First-principles data

| Compound | Case | Functional | Remark | Shortest W-Si distance from the solute [Å] | Shortest W-Ti distance from the solute [Å] | Bader charge of the W solute [e] | Voronoi volume of the W solute [Å³] |
|---|---|---|---|---|---|---|---|
| W substituting for Si at the coincidence interface of C54 TiSi2(001) with two sheets of graphene | most stable site, one solute atom per 0.59 nm², matched at 1:4 surface cells, rotated by 0.1°, graphene strained by -2.8% and -3.4%, with a the shortest axis and c the longest | r2SCAN+rVV10 | an idealized interface, with no sites tried inside the graphene | 2.44 | 2.70 | -0.14 | 16.5 |